Calculations on PdFeHf2Sb2 (space group I-42d) with r2SCAN+rVV10 yield a heat of formation of -0.6 eV per atom.
Calculations on In7Al28As12S2Sb21 (space group P1) (close pair) with BEEF-vdW (remark: doubtful: it includes the strain energy of another functional's geometry) yield an E_int of the pair (< 0 for attraction) of -0.091 eV.
Calculations on the (0 0 1) surface of Ir4BaGe6 (space group I-42m) (9.0 Å film) with hybrid DFT (HSE06) (remark: doubtful: it includes the strain energy of another functional's geometry) yield a surface energy of 1.1 J m-2.
With DFT-PBEsol, we obtain for the (11-20) surface of Ti2ZrHf6 (space group P6/mmm) (9.7 Å film) a density of states N(E) averaged over approximately EF ± 0.2 eV of 1.372 states/eV per atom.
With DFT (r2SCAN), we obtain for Na4H4Cl5F3 (space group Cm) a cell volume per atom of 17 Å³ per atom.
Calculations on In4Sc2Te3S5 (space group Pm) with PET-OMAD-S (machine-learned potential) (remark: doubtful: it includes the strain energy of another functional's geometry) yield a heat of formation of -0.8 eV per atom.
Calculations on the (10-10) surface of ScLa2 (space group R32) (7.1 Å film) with HSE12s+SOC yield a calculated energy gap of 0.0 eV.
With DFT (r2SCAN), we obtain for Co on the Zn site (CoZn) (site 1 of 2) in monoclinic ZnAs2 (1 in 8) a net spin magnetic moment per cell of 3 Bohr magnetons and a largest atomic spin magnetic moment of 2.169 Bohr magnetons.